At the r2SCAN+SOC level, Hf3TiBi2P2 in P3m1, No. 156 shows a density of electronic states g(E) within roughly 0.4 eV on either side of the Fermi level of 0.326 states/eV per atom.